At the HSEsol level, As2Ga3N (space group I-4m2) shows a computed band-gap energy of 0.2 eV.
At the r²SCAN level, CoCu8Ni3 (space group Pm-3m) shows a computed band-gap energy of 0.0 eV.
At the PBE level, KLaO6Ti2 (space group P4/mmm) shows a computed band-gap energy of 1.8 eV.
At the PBEsol level, Ge3Mg4N8Si (space group P1) shows a computed band-gap energy of 2.5 eV.
At the BLYP level, AlCuTa (space group Amm2) (4 GPa) shows a computed band-gap energy of 0.0 eV.
At the PBE level, Ag3Cu2In (space group P-6m2) shows a computed band-gap energy of 0.0 eV.
At the r2SCAN+rVV10 level, Sn2S3Se (space group P2/m) shows a computed band-gap energy of 1.1 eV.
At the r²SCAN level, N3NbV2 (space group P-3m1) (in the Hf2NbN3 lattice) shows a computed band-gap energy of 0.0 eV.
According to RPBE, CoGe2NiSi2 (space group R-3m) has a computed band-gap energy of 0.0 eV.
As measured, unstrained Lu2O3 (cubic, Ia-3) has a band gap of 5.8 eV. At the PBE level, Lu2O3 (space group P-3m1) (in the La2O3 lattice) shows a computed band-gap energy of 2.7 eV.
According to PBE+D2, Cl4Zr (space group P2/c) (6 GPa) has a computed band-gap energy of 3.0 eV.
At the PBEsol level, GeMoSi (space group P4/mmm) ((001) biaxial strain, ε = +0.75%) shows a computed band-gap energy of 0.0 eV.